Calculated properties

optB88-vdW//r²SCAN+rVV10 predicts that the reaction [Cl]* + Ru(EtCp)2 → EtCp* + [Cl]Ru(EtCp) (Ru(EtCp)2 = bis(ethylcyclopentadienyl)ruthenium) at a full inhibitor layer of dichlorodimethylsilane (bound by SiMe2Cl2 → SiC2H6Cl* + Cl*; 1.7 per nm²) on clean TiN(100) surface (supercell area of 1.78 nm²) (remark: not checked against measurements) has an overall energy change of reaction from isolated reactants to isolated products of 2.90 eV. r²SCAN+rVV10 predicts that the reaction Si-H* + HfCp(NMe2)3 → Si-Hf(C5H5)(NMe2)2* + HNMe2 (ligand exchange on a hydrogen-ended surface) on silicon (100)-(2×1) surface, dimer dangling bonds each saturated by one H (surface supercell of 1.18 nm²) (remark: not checked against measurements) has an energy barrier measured from the adsorbed state of 0.57 eV, an E_TS relative to separated reactants of -0.09 eV, an activation energy of the reverse reaction starting from the adsorbed products of 0.43 eV and an overall kinetic barrier for reaction and desorption (largest cumulative climb between any state and a later one) of 0.57 eV. transition-state theory on optB88-vdW//r²SCAN+rVV10 predicts that the reaction Ge-H* + BCl3 → Ge-BCl2* + HCl on H-capped germanium (100)-(2×1) surface, one H on each atom of the dimers (A = 1.28 nm², P = 10 Pa) (remark: r2SCAN+rVV10 missed its lab check on sticking probabilities; with estimated vibrations) has a log10 k_fwd (k_fwd in s⁻¹, adsorbed reactant) at 250 °C of -0.1. a mean-field microkinetic model on r²SCAN+rVV10//rev-vdW-DF2 (worse than guessing on published processes) gives thermal ALD of Mo on Mo(110) from MoO2Cl2, then CH3CH2I, then H2 (doses: 10 Pa for 2 s then 100 Pa for 10 s then 100 Pa for 10 s, with 5 s purges) (remark: this model missed its lab check; saturation is unsure, as dense layers rebuild the surface; no growth of Mo, with solid MoO2 favoured; that may be false, as this functional puts deposition too far uphill) a net Mo loading per cycle at T = 300 °C of 0.00 atoms/nm² and a net Mo loading per cycle at T = 400 °C of 0.00 atoms/nm². r²SCAN+rVV10 gives a 3-atom Rh cluster on Al(111) (lowest form found, including any reaction with the surface) (remark: this method missed its lab check; may include a change of the surface itself; it reacts with the surface, and a lower structure may well be missing) an energy gain per atom on clustering of isolated adatoms (positive if clustering is favourable) of 0.94 eV, a formation energy per atom relative to the bulk metal of -0.68 eV and an E_b = (E_slab + n E_atom − E_cluster/slab)/n of 6.47 eV. rev-vdW-DF2 predicts that the surface reaction N2H4* → NH2NH* + H* on the (111) face of iridium at an initial methylcyclopentadienyl (MeCp) coverage of 1.9 nm⁻² (A = 1.61 nm²) has a TS N···H distance (bond cleavage) of 1.42 Å, an imaginary frequency of the transition state (magnitude, rigid slab) of 1132 cm⁻¹, a Bader charge on the adsorbate in the transition state (net) of 0.01 e and a zero-point energy correction to the forward activation energy of -0.20 eV. transition-state theory on r²SCAN+rVV10 (no better than guessing on published processes) gives the initial uptake of tricarbonyl(trimethylenemethane)ruthenium after the inhibitor aniline (100 Pa; a layer with a one-molecule gap in each cell wherever it stays) on bare Ru(0001) versus amorphous Si2N2O with 1.7 NH2, 3.4 OH and 3.4 NH per nm² (precursor supplied at 10 Pa) (remark: this method missed its lab check on sticking probabilities; first steps on ideal surfaces, not a film's selectivity; one patch of a glass that a learned potential made; the limits are for a further step that takes 1 s or no time; the slab has a lower form; this approach missed its lab check on selectivity; uptake on Ru(0001) may be too high) a lower limit of log10 of the uptake-rate ratio Ru(0001)/Si2N2O at 150 °C of 9.1, a lower limit of log10 of the uptake-rate ratio Ru(0001)/Si2N2O at 250 °C of 8.3, a lower limit of log10 of the uptake-rate ratio Ru(0001)/Si2N2O at 350 °C of 7.7, an upper limit of log10 of the uptake rate on Ru(0001) over that on Si2N2O at 150 °C of 12.5, an upper limit of log10 of the uptake rate on Ru(0001) over that on Si2N2O at 250 °C of 13.6 and an upper limit of log10 of the uptake rate on Ru(0001) over that on Si2N2O at 350 °C of 12.3. r²SCAN gives an O vacancy with added H near the interface of orthorhombic Hf0.5Zr0.5O2(100) on amorphous SiO2 (d = 0.3 Å from interface 1, in the o-Hf0.5Zr0.5O2 region) (remark: one site in one model; a metastable level in HSE06; includes a wider rearrangement of the stack; the same calculation in HSE06 missed its lab check) a position of the 0/-1 level above the valence-band top of orthorhombic Hf0.5Zr0.5O2 of 2.69 eV. LAK + Boltzmann transport gives O-covered fcc Rh(111) with one adatom in each (1×1) surface unit cell in an ordered array ((1×1) slab) (remark: the same calculation in r2SCAN missed its lab check; the layer's order was imposed; the layer has no moiré or disorder to scatter from) a 1 − p, with p the Fuchs specularity parameter (0 for specular reflection) of 0.531 and a slope of film resistivity versus inverse thickness per surface, thick-film limit of 2.75 μΩ cm nm. r²SCAN gives an O vacancy in amorphous InGaZnO4 (cooled at 3 K/ps) (168-atom sample no. 1, Fermi level at the conduction band minimum, against ½O2) (remark: a learned potential made the glass; not checked against measurements; corrected for the glass's own relaxation) an E_f at the most stable site (q = +2) of 1.91 eV. optB88-vdW on rev-vdW-DF2 geometries gives an ordered monolayer of the phosphonic acid C11H25O4P (R-PO(OH)2 → RPO3H* + ½ H2, R = 11-hydroxyundecyl) on clean Co(0001) (remark: not checked against measurements; a small difference, which magnifies errors) a differential reaction energy per molecule from 3.17 to 3.81 molecules/nm² (negative = favorable) of -3.2 eV and a differential reaction energy per molecule from 3.81 to 4.76 molecules/nm² (negative = favorable) of -3.3 eV. HSE06 gives H in an interstitial position neighboring H in an interstitial position (H_i–H_i) in wurtzite GaN (global-minimum configuration found for each charge state) (remark: the pair may not be bound; not checked against measurements) a charge-state +2 relaxation volume, Fermi level pinned to the valence band edge of 12.4 Å3, a defect relaxation volume in charge state +2 at E_F = E_CBM of 24.6 Å3, a slope of defect formation energy vs. (001) biaxial tensile strain, charge state +2, Fermi level at VBM of -240 meV/%, a strain sensitivity of the defect formation energy under [100] uniaxial tensile stress, signed minimum over orientations (q = +2, Fermi level at VBM) of -97 meV/% and a strain coefficient of the formation energy (tension positive) for uniaxial loading along [100] with free lateral relaxation, most positive over orientations, charge +2, Fermi level at E_V of -74 meV/%. PBE0-D3(BJ) on r²SCAN+rVV10 geometries predicts that the reaction Si-F + HBr → Si-Br + HF of one molecule with one Si-F bond in fluorosilicate glass (SiOF) with 7% F (modelled as Si36F8O68) (at one 1.58 Å bond picked for a low transition state, with the attacked Si bonded to 1 F and 3 O, and the leaving F to 1 Si) (remark: not checked against measurements; the glass is a bond-switching model) has an energy of the pre-reaction complex relative to the gas-phase molecule and the bare glass of -0.46 eV. r²SCAN on r²SCAN+rVV10 geometries predicts that a C atom (bonded to 3 H and N; one of 2 alike) of intact adsorbed 1,3-dimethylimidazol-2-ylidene on Ru(0001) slab with H adatoms in threefold fcc sites at full monolayer coverage (coverage = 0.99/nm2) (remark: at best metastable, as a reacted form is lower; the hole is probably overscreened in this small cell) has a final-state Bader charge of C, including the core-hole charge of -0.74 e and a change in adsorbate Bader electron population from the ground state to the core-hole state (overestimates electron transfer) of 0.42. rev-vdW-DF2 gives Hf substituting for one Si atom at a depth of 3.2 Å in Si-terminated Mo3Si(110) (remark: this method missed its lab check on pure metals) a formation energy of substitutional Hf on the Si site (referenced to the elemental solids) of 1.76 eV. PBE0-D3(BJ)/SMD//B3LYP-D4 predicts that the HF-induced splitting of the Si–N bond in a water-solvated silicon nitride cluster (Si(NH2)F2-N(SiH3)2) (with 3 extra explicit water molecules and 1 M etchant, via an associative route other than the lowest route identified) (remark: this method missed its lab check; ωB97M-V's Si-N barriers are far below those from measured etch rates) has a Gibbs free energy barrier at 25 °C (largest rise from the reactants or any preceding minimum) of 39.2 kJ mol⁻¹. r²SCAN+rVV10 predicts that monoclinic (P21/c) Hf0.5Zr0.5O2 with Ti on 6.25% of the cation sites (clamped to the polar phase's (001) plane at +1% biaxial strain, in its own lowest orientation, one quasi-random Hf15Zr15Ti2O64 cell) (remark: not checked against measurements) has a ⟨ε^S⟩, static relative permittivity of 20.6, a strain-clamped static relative permittivity normal to the film, longest cell axis out of plane and unique twofold axis in plane of 16.6, a mean electronic dielectric constant of 4.89, a smallest principal component of the clamped static dielectric tensor of 16.2, a second-largest principal static permittivity at constant strain of 22.5 and a largest principal low-frequency dielectric constant, clamped (fixed strain) of 23.1. r²SCAN+rVV10 gives a free-standing (101) film of 8 cation layers cut from polar orthorhombic (Pca21) Hf0.5Zr0.5O2 (polar axis c, Hf and Zr in alternate planes, with 1 H2O taken up on each face and 1 × (H⁺ taken off on the positive face and H⁺ added on the negative face) per 37 Å² cell) (remark: not checked against measurements; sensitive to the arrangement of H; the k-mesh can miss a band edge) an ionization potential of the positively poled surface of 6.26 eV, an ionisation potential at the negatively polarised face of 6.55 eV, an E_vac − E_CBM at the positive polar face of 1.88 eV, an E_ea (negatively polarised face) of 2.17 eV and a theoretical bandgap (counting any surface states) of 4.4 eV. r²SCAN+rVV10 gives H2S adsorbed on hydroxylated monoclinic HfO2(001) with 7.6 × 10¹⁴ bridging OH per cm² (coverage 0.95 × 10¹⁴ cm⁻², molecular state) (remark: not checked against measurements) an E_slab+ads − E_slab − E_ads,free of -0.67 eV. LAK on r²SCAN geometries predicts that an In atom (bonded to 5 O; to 6 O without the defect; 3.41 Å from the defect) at an O vacancy (charge +2; the missing O was bonded to 2 In and 1 Ga; nearest metals Ga at 2.0 Å, In at 2.0 Å, In at 2.9 Å, In at 3.4 Å and Ga at 3.5 Å) in amorphous InGaZnO_x (In/Ga/Zn molar ratio 1/2/1) (remark: such values missed their lab check, which had only other elements; a learned potential made the glass; includes a lasting rearrangement of the glass) has a C_Q (e²qQ/h) of ¹¹⁵In of -271 MHz. rev-vdW-DF2 predicts that dissociation of adsorbed CH3CH2CH into adsorbed CH3CH2C and an adsorbed H atom on Si-terminated PtSi(011) (axes b < a < c) (remark: this method missed its lab check) has a transition-state energy relative to the adsorbed reactant of 1.56 eV. optB88-vdW//r²SCAN+rVV10 gives pentakis(dimethylamido)tantalum adsorbed on methylated amorphous SiO2 as a model for SiOCH, with 2.8 Si–CH3 nm⁻² and 1.4 OH nm⁻² (supercell area of 1.45 nm²) (remark: not checked against measurements; one patch of a glass that a learned potential made; the slab may have a lower form) a molecular ΔE_ads (negative for binding) of -1.21 eV. rev-vdW-DF2 gives the reaction SiF2N(CH3)2* → SiFN(CH3)2* + F* on Co/Si-terminated CoSi(100) (remark: this method missed its lab check) a transition-state energy relative to the adsorbed reactant of 1.10 eV. optB88-vdW//rev-vdW-DF2 gives the reaction CH3N(CH)CH3* + O* → CH3N(C)CH3* + OH* on W(110) (remark: the same calculation in rev-vdW-DF2 missed its lab check) an E_a relative to separately adsorbed reactants of 1.23 eV.